Simulation summary

[DFT (r2SCAN)] Sc₂CrCo₃ (P6₃/mmc, #194): resistivity times mean free path along worst axis = 25.1 ×10⁻¹⁶ Ω m², spin polarisation of current = 3 %
[DFT (r2SCAN)] CuSeO3·2H2O (P212121): energy above hull = 0.0 meV/atom, cohesive energy = 3.66 eV/atom, density = 3.37 g/cm³; vs experimental value: density 3.346 g/cm³ (chalcomenite, single crystal, X-ray)